(010)-oriented ZrFe2SrO6 surface (Pmn21), slab thickness = 11.0 Å by GGA-PBEsol (remark: not the ground state) => work function Φ 3.94 eV
(010)-oriented Mo6W3Nb surface (P21/m), slab thickness = 8.9 Å by rev-vdW-DF2 => work function Φ 4.96 eV
(110)-oriented Al6Ga2Co surface (Immm), slab thickness = 13.5 Å by OFR2 => work function Φ 4.20 eV
(101)-oriented Al4InCo5 surface (P4/mmm), slab thickness = 5.6 Å by r²SCAN => work function Φ 4.07 eV